Computed values

Formula & Symmetry & System & Method & Remark & Result \\
\hline
AgCu$_{5}$ & P4/mmm & -0.75% uniaxial strain along [110] & r2SCAN & doubtful: the k-mesh, or the interpolation on it, may be too coarse & strain energy per atom 0.285 meV per atom; σ (uniaxial, tension positive) -0.723 GPa \\
MgCu$_{2}$SiS$_{4}$ & I$\bar{4}$2m & +2.25% biaxial strain in the (001) plane & LDA & - & strain energy per atom 5.418 meV per atom; average in-plane stress (σ$_{xx}$ + σ$_{yy}$)/2 (tensile > 0) 2.201 GPa \\
indium(III) nitride & F$\bar{4}$3m & +1.6% biaxial strain in the (001) plane, other dimensions held & optB88-vdW & - & strain energy per atom 6.151 meV per atom; average in-plane stress (σ$_{xx}$ + σ$_{yy}$)/2 (tensile > 0) 3.940 GPa \\
Cs$_{4}$TlCl$_{5}$ & I4 & +2.4% uniaxial strain along [100], other dimensions held & PBEsol & - & strain energy per atom 1.996 meV per atom; σ (uniaxial, tension positive) 0.647 GPa \\
Cd3Hg3Se2Te4 & Cm & +1.2% uniaxial strain along [010] & r2SCAN & - & strain energy per atom 0.577 meV per atom; σ (uniaxial, tension positive) 0.462 GPa \\
Cu2Bi2O2SSe & P4mm & +2.4% uniaxial strain along [001], other dimensions held & r²SCAN+D4 & - & strain energy per atom 2.967 meV per atom; σ (uniaxial, tension positive) 2.579 GPa \\
SrZnCdF$_{6}$ & P312 & -1% biaxial strain in the (0001) plane & mBEEF & - & strain energy per atom 1.044 meV per atom; average in-plane stress (σ$_{xx}$ + σ$_{yy}$)/2 (tensile > 0) -0.921 GPa \\
ordered Rb$_{2}$S$_{0.5}$Se$_{0.5}$ & P4/mmm & +1% biaxial strain in the (001) plane, other dimensions held & PET-MAD-S 1.6+D3(BJ) (machine-learned potential) & - & strain energy per atom 1.000 meV per atom; average in-plane stress (σ$_{xx}$ + σ$_{yy}$)/2 (tensile > 0) 0.388 GPa \\
orthorhombic magnesium silicon nitride & Pna2$_{1}$ & +2.25% biaxial strain in the (100) plane, other dimensions held & r2SCAN & - & strain energy per atom 14.36 meV per atom; average in-plane stress (σ$_{xx}$ + σ$_{yy}$)/2 (tensile > 0) 9.219 GPa \\
MgZnCd$_{2}$Te$_{4}$ & Cm & -3% biaxial strain in the (010) plane & r2SCAN & - & strain energy per atom 13.21 meV per atom; average in-plane stress (σ$_{xx}$ + σ$_{yy}$)/2 (tensile > 0) -2.121 GPa \\
Na$_{3}$LiSr$_{2}$O$_{4}$ & Cm & -2% biaxial strain in the (100) plane & PBEsol & - & strain energy per atom 4.930 meV per atom; average in-plane stress (σ$_{xx}$ + σ$_{yy}$)/2 (tensile > 0) -2.803 GPa \\
rock salt magnesium selenide & Fm$\bar{3}$m & -4.5% uniaxial strain along [111] & PET-OMAD-S (machine-learned potential) & - & strain energy per atom 13.06 meV per atom; σ (uniaxial, tension positive) -4.540 GPa \\
AlB$_{6}$N$_{4}$P$_{3}$ & R3m & +3% biaxial strain in the (0001) plane, other dimensions held & PBEsol & - & strain energy per atom 23.57 meV per atom; average in-plane stress (σ$_{xx}$ + σ$_{yy}$)/2 (tensile > 0) 13.44 GPa \\
Cu2HgSnS4 & I-42m & +2% uniaxial strain along [110], other dimensions held & r2SCAN & - & strain energy per atom 2.990 meV per atom; σ (uniaxial, tension positive) 2.223 GPa \\
pyroxene-type BiGaO$_{3}$ & - & -0.75% biaxial strain in the (010) plane & r2SCAN & - & strain energy per atom 0.616 meV per atom; average in-plane stress (σ$_{xx}$ + σ$_{yy}$)/2 (tensile > 0) -0.956 GPa \\
TiRhAs & F$\bar{4}$3m & +2% uniaxial strain along [111], other dimensions held & SCAN+rVV10 & - & strain energy per atom 5.004 meV per atom; σ (uniaxial, tension positive) 5.347 GPa \\
indium disilicate & C2/m & +2% uniaxial strain along [001] & PBEsol & - & strain energy per atom 2.172 meV per atom; σ (uniaxial, tension positive) 2.951 GPa \\
ScInAl2N4 & P-4m2 & +1.2% biaxial strain in the (100) plane & PBEsol & - & strain energy per atom 3.584 meV per atom; average in-plane stress (σ$_{xx}$ + σ$_{yy}$)/2 (tensile > 0) 3.912 GPa \\
InGa$_{3}$PSb$_{3}$ & P3m1 & +2% uniaxial strain along [0001], other dimensions held & GAM & - & strain energy per atom 3.202 meV per atom; σ (uniaxial, tension positive) 1.814 GPa \\
AgInSe2 & R-3m & +0.75% uniaxial strain along [1-100] & HSEsol & - & strain energy per atom -1.562 meV per atom; σ (uniaxial, tension positive) -0.129 GPa \\
ordered MgSe$_{0.5}$Te$_{0.5}$ & R$\bar{3}$m & -0.8% biaxial strain in the (0001) plane & PET-OMAD-S (machine-learned potential) & - & strain energy per atom 0.983 meV per atom; average in-plane stress (σ$_{xx}$ + σ$_{yy}$)/2 (tensile > 0) -0.870 GPa \\
Ba3SrO4 & Pm-3m & +4.5% shear strain between [110] and [001] & CHGNet 0.3.0 (machine-learned potential) & - & strain energy per atom 3.539 meV per atom; τ 1.184 GPa \\
rock salt gallium(III) nitride & Fm$\bar{3}$m & +2% uniaxial strain along [001] & BEEF-vdW & - & strain energy per atom 2.264 meV per atom; σ (uniaxial, tension positive) 3.696 GPa \\
β-Si3N4 & P63/m & +1.5% biaxial strain in the (0001) plane & PBEsol & - & strain energy per atom 7.965 meV per atom; average in-plane stress (σ$_{xx}$ + σ$_{yy}$)/2 (tensile > 0) 7.994 GPa \\
c-boron nitride & - & +1.2% uniaxial strain along [001] & optB88-vdW & - & strain energy per atom 1.825 meV per atom; σ (uniaxial, tension positive) 8.717 GPa \\
GaBr2I & P63/mmc & -1% biaxial strain in the (11-20) plane & PET-OMat-S (machine-learned potential) & - & strain energy per atom 0.589 meV per atom; average in-plane stress (σ$_{xx}$ + σ$_{yy}$)/2 (tensile > 0) -0.193 GPa \\
BiIn2SbTe6 & Pm & +3% biaxial strain in the (001) plane, other dimensions held & r²SCAN+D3(BJ) & doubtful: two programs disagree under rVV10 & strain energy per atom 15.76 meV per atom \\
aluminium phosphide & P4$_{2}$/mnm & +3% biaxial strain in the (100) plane, other dimensions held & PBEsol & - & strain energy per atom 21.50 meV per atom; average in-plane stress (σ$_{xx}$ + σ$_{yy}$)/2 (tensile > 0) 5.137 GPa \\
Ag$_{2}$HgGeS$_{4}$ & I$\bar{4}$2m & -3% biaxial strain in the (001) plane, other dimensions held & PET-OMAD-S (machine-learned potential) & - & strain energy per atom 17.74 meV per atom; average in-plane stress (σ$_{xx}$ + σ$_{yy}$)/2 (tensile > 0) -4.531 GPa \\
Hf$_{2}$SnS$_{3}$Se$_{3}$ & P3m1 & +1.5% biaxial strain in the (0001) plane & BEEF-vdW & - & strain energy per atom 4.551 meV per atom; average in-plane stress (σ$_{xx}$ + σ$_{yy}$)/2 (tensile > 0) 1.843 GPa \\
zinc-blende CdS & F-43m & +3% shear strain between [110] and [001] & PET-MAD-S 1.6 (machine-learned potential) & - & strain energy per atom 1.736 meV per atom; τ 0.713 GPa \\
Zn$_{3}$SSe$_{2}$ & I$\bar{4}$m2 & +2.4% biaxial strain in the (001) plane & PBEsol & - & strain energy per atom 5.307 meV per atom; average in-plane stress (σ$_{xx}$ + σ$_{yy}$)/2 (tensile > 0) 1.854 GPa \\